Calculated properties

PrSF (#129), (100) facet, 3.9 Å film by GAM (remark: doubtful: it includes the strain energy of another functional's geometry) => surface energy γ 0.3 J m⁻²
Au₂Al (#225), (110) facet, 4.2 Å film by r2SCAN+SOC (remark: doubtful: it includes the strain energy of another functional's geometry) => surface energy γ 0.9 J m⁻²
SrCaSn (#216), (110) facet, 8.2 Å film by HSEsol (remark: doubtful: it includes the strain energy of another functional's geometry) => surface energy γ 0.6 J m⁻²
Ba₂NbN₃ (#15), (001) facet, 6.6 Å film by PBEsol => surface energy γ 0.7 J m⁻²
PbSnSTe (#8), (010) facet, 6.4 Å film by HISS (remark: doubtful: it includes the strain energy of another functional's geometry) => surface energy γ 0.3 J m⁻²
Sc₄Co₂Au (#166), (0001) facet, 21.3 Å film by PBEsol => surface energy γ 1.3 J m⁻²
La₄Zn₂O (#139), (001) facet, 7.3 Å film by GAM (remark: doubtful: it includes the strain energy of another functional's geometry) => surface energy γ 0.5 J m⁻²
CoAl₃ (#194), (0001) facet, 3.7 Å film by rVV10 (remark: doubtful: it includes the strain energy of another functional's geometry) => surface energy γ 1.7 J m⁻²
Ca3Ag3AsSb2 (P-62m), (10-10) surface, 6.3 Å film by HSEsol (remark: doubtful: it includes the strain energy of another functional's geometry) => surface energy γ 1.0 J m⁻²
MgCdSSe (#31), (100) facet, 6.2 Å film by LDA (remark: doubtful: it includes the strain energy of another functional's geometry) => surface energy γ 0.5 J m⁻²
SrPd2Si2 (I4/mmm), (100) surface, 4.3 Å film by SevenNet-l3i5 (machine-learned potential) => surface energy γ 0.8 J m⁻²
ZrPt₇Ge₂ (#139), (100) facet, 4.0 Å film by HSE06 (remark: doubtful: it includes the strain energy of another functional's geometry) => surface energy γ 1.9 J m⁻²
CrIr₂ (#189), (101̄0) facet, 18.5 Å film by PET-OMat-S (machine-learned potential) => surface energy γ 2.6 J m⁻²
TiRu2Si (Fm-3m), (110) surface, 18.9 Å film by HISS (remark: doubtful: it includes the strain energy of another functional's geometry) => surface energy γ 3.2 J m⁻²
Pd₃AuZn₄ (#123), (110) facet, 6.1 Å film by r2SCAN => surface energy γ 1.3 J m⁻²
ScTi₂PtN (#140), (100) facet, 5.7 Å film by r2SCAN+SOC (remark: doubtful: it includes the strain energy of another functional's geometry) => surface energy γ 2.0 J m⁻²
Li₃AcBi₂ (#164), (112̄0) facet, 9.5 Å film by PBEsol => surface energy γ 0.7 J m⁻²
MgHg4Te5 (R3m), (010) surface, 9.2 Å film by r2SCAN => surface energy γ 0.2 J m⁻²
SrRuSi₃ (#107), (100) facet, 4.2 Å film by HSEsol (remark: doubtful: it includes the strain energy of another functional's geometry) => surface energy γ 1.3 J m⁻²
Co₄Cu (#87), (110) facet, 11.7 Å film by r2SCAN+rVV10 (remark: doubtful: it includes the strain energy of another functional's geometry) => surface energy γ 3.1 J m⁻²
Ti₂Co₃Ga (#164), (101̄0) facet, 10.6 Å film by WC (remark: doubtful: it includes the strain energy of another functional's geometry) => surface energy γ 2.8 J m⁻²
Fe₂NiB (#62), (010) facet, 9.8 Å film by r2SCAN (remark: doubtful: it includes the strain energy of another functional's geometry) => surface energy γ 2.6 J m⁻²
Fe₂HfSi₂ (#57), (010) facet, 13.9 Å film by r2SCAN (remark: doubtful: it includes the strain energy of another functional's geometry) => surface energy γ 2.3 J m⁻²
SrNbO₃ (#62), (100) facet, 5.7 Å film by PBEsol => surface energy γ 1.3 J m⁻²